Computed values

With r²SCAN, we obtain for HfPt6Sn (space group P4/mmm) an electrons per atom (filled shells, Sn 5p) of 2.5 and a band centre from the Fermi level (filled shells, Sn 5p) of -5.37 eV.
With r²SCAN, we obtain for La2Au4Ga3Ge (space group P-4m2) an electrons per atom (filled shells, Ge 4p) of 2.8 and a band centre from the Fermi level (filled shells, Ge 4p) of -3.56 eV.
Calculations on Ra2PbThO6 (space group R-3) with r²SCAN yield an electrons per atom (filled shells, Pb 6s) of 1.0, a band centre from the valence band top (filled shells, Pb 6s) of -6.53 eV, an electrons per atom (filled shells, Pb 6p) of 1.0, a band centre from the valence band top (filled shells, Pb 6p) of -3.09 eV, an electrons per atom (filled shells, Th 6d) of 1.6 and a band centre from the valence band top (filled shells, Th 6d) of -2.45 eV.
Calculations on C15H13Br2CoN5S (space group P-1) with r2SCAN+rVV10 yield an electrons per atom (filled shells, H 1s) of 0.7, a band centre from the valence band top (filled shells, H 1s) of -6.37 eV, an electrons per atom (filled shells, S 3p) of 4.4, a band centre from the valence band top (filled shells, S 3p) of -2.54 eV, an electrons per atom (filled shells, Br 4p) of 5.6 and a band centre from the valence band top (filled shells, Br 4p) of -1.75 eV.